PbAg2SeTe2 in Cmc2_1, no. 36 by GGA-PBEsol => density of states within about 0.4 eV of the Fermi energy 0.597 states/eV per atom, modulus of rigidity (Hill average) 5.58 GPa, E_Hill 16.06 GPa, Poisson's ratio (Hill) 0.440, v_L (polycrystal) 2.800 km s⁻¹, aggregate shear-wave velocity V_S 0.917 km s⁻¹
AuAg3Ta6 in Amm2, no. 38 by SOGGA => density of states within about 0.4 eV of the Fermi energy 0.578 states/eV per atom, enthalpy of mixing ΔH_mix from the I4/mmm end members Ta3Au2 and Ta3Ag2 -5.035 meV/atom
Mo2Ti2Se5Te3 in P3m1, no. 156, +3% biaxial (0001) strain at constant perpendicular cell length by SCAN => density of states within about 0.4 eV of the Fermi energy 0.319 states/eV per atom
Au3SbSe4 in I-42m, no. 121 by GGA-PBEsol => density of states within about 0.4 eV of the Fermi energy 0.462 states/eV per atom, modulus of rigidity (Hill average) 11.05 GPa, E_Hill 31.44 GPa, C11 76.99 GPa, C12 63.76 GPa, C13 63.41 GPa
SnGePb in P3m1, no. 156 by rVV10 => density of states within about 0.4 eV of the Fermi energy 0.402 states/eV per atom
GaCu2S3 in Cm, no. 8 by HSE => density of states within about 0.4 eV of the Fermi energy 0.389 states/eV per atom
Pt3CuCa2 in R-3m, no. 166 by HSE => density of states within about 0.4 eV of the Fermi energy 0.384 states/eV per atom
PdCd in Pmma, on the lattice of PdAg by LDA (VWN) => density of states within about 0.4 eV of the Fermi energy 0.284 states/eV per atom